First-principles data

With DFT (r2SCAN), we obtain for an O vacancy near the interface of amorphous Al2O3 on amorphous InGaZnO4 (2.0 Å into the amorphous Al2O3 from interface 2, at a site bonded to 2 Al, Fermi level at the VBM of amorphous InGaZnO4, against O2 molecules) (remark: one site in one model; not converged with the cell's size; a lower structure may be missing; not checked against measurements) an E_f (q = +2) of 0.20 eV.

Calculations on Ti(HN(CH3)2)(N(CH3)2)N adsorbed on N/Ti-terminated TiN(100) with r²SCAN+rVV10//rev-vdW-DF2 (remark: the same calculation in rev-vdW-DF2 missed its lab check) yield a formation energy (reference phases: Ti(s), CH4(g), NH3(g), H2(g)) of 1.51 eV.

Calculations on C* on Ru(10-15) with rev-vdW-DF2 (remark: this method missed its lab check) yield a ΔE_form (ref. CH4(g) and H2(g)) of 1.03 eV.

With HSE06 (relaxed in HSE06), we obtain for interstitial Cl in amorphous In2O3 (at a site where it rests at charge -1 as a chloride ion, with Cl bonded to In at 2.58 Å, In at 2.60 Å, In at 2.96 Å, Fermi level at the conduction band minimum, against ½Cl2) (remark: a learned potential made the glass; not checked against measurements; one site in one model) an E_f (q = -1) of -0.11 eV.

With rev-vdW-DF2, we obtain for Ni(cyclo[C(CHCH3)CHCHCHCH]) adsorbed on Ni/Si-terminated NiSi(111) (remark: this method missed its lab check) a formation energy E_f with respect to solid nickel and gaseous CH4 and H2 of 4.92 eV.

With hybrid DFT (HSE06), we obtain for interstitial oxygen in amorphous indium zinc oxide (In:Zn = 1:3) (at a site where it rests at charge 0 as a peroxide ion, with O bonded to Zn at 1.98 Å, In at 2.13 Å, and O bonded to Zn at 1.95 Å, Zn at 2.16 Å, Zn at 2.19 Å, Fermi level at the conduction band minimum, against ½O2) (remark: a learned potential made the glass; not checked against measurements, and a related check on crystals missed; a single hole may be bound too weakly; one site in one model) an E_f (q = -1) of 0.31 eV.

Calculations on SiI2N(C(CH3)(NCH(CH3)2))(CH(CH3)2) adsorbed on Ni-terminated δ-Ni2Si(100) (axes b < a < c) with r²SCAN+rVV10//rev-vdW-DF2 (remark: the same calculation in rev-vdW-DF2 missed its lab check) yield a formation energy with respect to gaseous CH4, NH3, SiH4, HI and H2 of 2.70 eV.

With DD-PBE0, we obtain for chlorine substituting for oxygen in amorphous indium gallium zinc oxide (In:Ga:Zn = 2:3:1) (at an O site originally bonded to Ga at 1.87 Å, Ga at 2.04 Å, In at 2.26 Å, In at 2.41 Å, Fermi level at the conduction band minimum, against ½Cl2 and ½O2) (remark: a learned potential made the glass; not checked against measurements; one site in one model; may include the glass's own relaxation) an E_f (q = +1) of 2.48 eV and an E_f (q = -1) of 3.27 eV.

With RPBE//rev-vdW-DF2, we obtain for BN on Al/Ir-terminated IrAl(110) (remark: the same calculation in rev-vdW-DF2 missed its lab check) a formation energy referenced to gas-phase BH3, NH3 and H2 of -0.11 eV.

Calculations on interstitial H near the interface of amorphous HfO2 on amorphous Al2O3 (2.3 Å into the amorphous HfO2 from interface 2, bonded to 1 O at charge +1, bonded to 2 Hf at charge -1, Fermi level at the VBM of amorphous HfO2, against H2 molecules) with hybrid DFT (HSE06) (remark: one site in one model; the H stays a proton, with its electrons on the stack's own atoms; not checked against measurements) yield an E_f (q = 0) of 1.57 eV.

Calculations on SiCH3* on Si-terminated CoSi2(111) precovered with 16.1 Si*/nm² (1.12 nm² cell) with optB88-vdW//rev-vdW-DF2 (remark: the same calculation in rev-vdW-DF2 missed its lab check on clean surfaces) yield a formation energy referenced to gas-phase CH4, SiH4 and H2 of 0.34 eV and a change in adsorption energy relative to the clean surface (positive = weaker binding) of 0.66 eV.

Calculations on atomic Si adsorbed on Si/Ti-terminated C54-TiSi2(131) (axes a < b < c) with optB88-vdW//rev-vdW-DF2 (remark: the same calculation in rev-vdW-DF2 missed its lab check) yield a ΔE_form (ref. SiH4(g) and H2(g)) of -0.71 eV.

With DFT (r2SCAN), we obtain for substitutional N on the O site in amorphous Ga-Zn-O (Ga:Zn = 1:1) (at an O site originally bonded to Ga at 1.92 Å, Ga at 1.96 Å, Zn at 2.00 Å, Zn at 2.21 Å, Fermi level at the conduction band minimum, against ½N2 and ½O2) (remark: a learned potential made the glass; not checked against measurements, and a related check on crystals missed; one site in one model) an E_f (q = -1) of 3.42 eV.

Calculations on interstitial molecular H2 in amorphous In-Ga-Zn-O with In:Ga:Zn of 5:1:3 (mean over sites beside voids, Fermi level at the conduction band minimum, against H2 gas) with DD-PBE0 (remark: a learned potential made the glass; not checked against measurements) yield a formation energy E_f of the intact H2 molecule with charge 0 of 0.31 eV.

Calculations on SiH2OC(CF3)(CHC(CF3)(O))/Ir(111) with r²SCAN+rVV10//rev-vdW-DF2 (remark: the same calculation in rev-vdW-DF2 missed its lab check; a pose with a barely broken bond is lower; some starts fell apart, so it may be short-lived) yield a formation energy with respect to gaseous H2O, CH4, SiH4, HF and H2 of 6.74 eV.

Calculations on N on O's site in amorphous In-Ga-Zn oxide (In:Ga:Zn = 1:3:2) (at an O site originally bonded to Ga at 1.85 Å, Ga at 1.87 Å, Ga at 1.89 Å, Fermi level at the conduction band minimum, against ½N2 and ½O2) with hybrid DFT (HSE06) (remark: a learned potential made the glass; not checked against measurements, and a related check on crystals missed; one site in one model) yield an E_f (q = +1) of 5.81 eV and an E_f (q = -1) of 3.04 eV.

With DD-PBE0, we obtain for interstitial O in amorphous In-Ga-Zn oxide (In:Ga:Zn = 3:1:2) (at a site where it rests at charge 0 as a peroxide ion, with O bonded to Ga at 1.95 Å, Zn at 2.38 Å, and O bonded to Zn at 1.98 Å, In at 2.40 Å, In at 2.50 Å, Fermi level at the conduction band minimum, against ½O2) (remark: a learned potential made the glass; not checked against measurements, and a related check on crystals missed; one site in one model; includes a lasting rearrangement of the glass) an E_f (q = -2) of -1.44 eV.

With HSE06 (relaxed in HSE06), we obtain for Cl interstitial defect in amorphous InGaZnO4, cooling rate = 270 K/ps (at a site where it rests at charge -1 as a chloride ion, with Cl bonded to Zn at 2.27 Å, Zn at 2.31 Å, Zn at 2.80 Å, Fermi level at the conduction band minimum, against ½Cl2) (remark: a learned potential made the glass; not checked against measurements; one site in one model) an E_f (q = -1) of -0.95 eV.

Calculations on Zr(CH3NCH2)(N(CH3)2)3 adsorbed on Si-terminated ZrSi2(021) (axes c < a < b) with r²SCAN+rVV10//rev-vdW-DF2 (remark: the same calculation in rev-vdW-DF2 missed its lab check) yield a formation energy (reference phases: Zr(s), CH4(g), NH3(g), H2(g)) of 3.93 eV.

Calculations on a-ZrO2/a-Al2O3 interface with a nearby oxygen vacancy (5.6 Å into the amorphous ZrO2 from interface 2, at a site bonded to 3 Zr, Fermi level at the VBM of amorphous ZrO2, against O2 molecules) with DFT (r2SCAN) (remark: one site in one model; a nearby site is lower; a lower state of another sort isn't counted; the defect moves or rebonds away from this site; includes a wider rearrangement of the stack; not converged with the cell's size; a lower structure may be missing; not checked against measurements) yield an E_f (q = +2) of 0.98 eV.

With RPBE//rev-vdW-DF2, we obtain for the CH2NC(CH3)NC/Co(0001) adsorption system (remark: the same calculation in rev-vdW-DF2 missed its lab check) a formation energy referenced to gas-phase CH4, NH3 and H2 of 7.06 eV.

Calculations on the CH2/Ni(111) adsorption system with optB88-vdW//rev-vdW-DF2 (remark: the same calculation in rev-vdW-DF2 missed its lab check) yield a ΔE_form (ref. CH4(g) and H2(g)) of 0.90 eV.

Calculations on interstitial oxygen in amorphous indium gallium oxide (In:Ga = 1:1) (at a site where it rests at charge 0 as a peroxide ion, with O bonded to Ga at 1.96 Å, Ga at 2.01 Å, and O bonded to Ga at 1.89 Å, Fermi level at the conduction band minimum, against ½O2) with hybrid DFT (HSE06) (remark: a learned potential made the glass; not checked against measurements, and a related check on crystals missed; a single hole may be bound too weakly; one site in one model) yield an E_f (q = -1) of 0.48 eV.

With hybrid DFT (HSE06), we obtain for chlorine substituting for oxygen in amorphous indium gallium zinc oxide (In:Ga:Zn = 3:1:1) (at an O site originally bonded to Ga at 1.87 Å, In at 2.18 Å, In at 2.25 Å, In at 2.30 Å, Fermi level at the conduction band minimum, against ½Cl2 and ½O2) (remark: a learned potential made the glass; not checked against measurements; one site in one model) an E_f (q = +1) of 2.55 eV.